Computed values

With PW91, we obtain for Al$_5$NiCo$_4$ in P4/m (-3.6% biaxial strain parallel to (001)) a net magnetization of 0.00 μ_B/atom.
Calculations on PtFe$_6$Ge in P4/mmm (uniaxially strained by -0.8% along [001]) with DFT-PBE yield a DOS near E$_F$ (about ±0.2 eV) of 0.766 states/eV per atom, a spin polarization near E$_F$ of -31.74 %, a largest local spin magnetic moment μ$_{spin}$ of 2.614 μ_B, a strain energy of 0.102 meV atom⁻¹ and a uniaxial stress (tension positive) of -0.385 GPa.
With MACE-MPA-0 (machine-learned potential), we obtain for Cu$_2$Ni$_3$Co$_2$ in R3m (-3% biaxial strain parallel to (0001)) a strain energy of 29.40 meV atom⁻¹ and an avg. in-plane stress (+ = tension) of -15.21 GPa.
Calculations on Mg$_4$Cd$_3$O$_7$ in Imm2 (uniaxially strained by +0.5% along [010]) with DFT-PBEsol yield a cell volume per atom of 13.6 Å³ per atom.
With DFT-PBEsol, we obtain for NiRuGe$_2$ in P2$_1$/m (+1.2% biaxial strain parallel to (001)) a lattice parameter a of 5.727 Å, a lattice parameter b of 3.140 Å, a lattice parameter c of 6.239 Å, a density ρ of 9.027 g cm⁻³, a mean nearest-neighbour distance of 2.402 Å and a d$_{min}$(Ni–first shell) of 2.376 Å.
Calculations on Heusler Co$_2$VSi with DFT (LDA) (remark: doubtful: it includes the strain energy of another functional's geometry) yield a formation energy of -0.46 eV atom⁻¹.
With LAK, we obtain for Pd$_4$Y$_3$ in R$\bar{3}$ (under uniaxial strain of +4.5% in the [0001] direction, other dimensions fixed) a calculated E$_g$ of 0.00 eV.
Calculations on NbW2 in I4/mmm with DFT-PBE yield a calculated E$_g$ of 0.00 eV.